Computed values

LAK on r2SCAN geometries run on low-density a-InGaZnO₄ (ρ = 4.75 g/cm³), In atom (bonded to 6 O; 2.48 Å from the defect) at interstitial H (charge +1; as a hydroxyl; nearest metals Zn at 2.4 Å, In at 2.5 Å, Zn at 2.6 Å, Ga at 3.3 Å and Ga at 3.7 Å) (remark: such values missed their lab check, which had only other elements; a learned potential made the glass) finished: QCC C_Q for In-115 = 258 MHz